SCAN run on Ti3SnC2Ge2 (space group No. 156) finished: D(E) averaged from about 0.2 eV below to about 0.2 eV above E_F = 0.422 states/eV per atom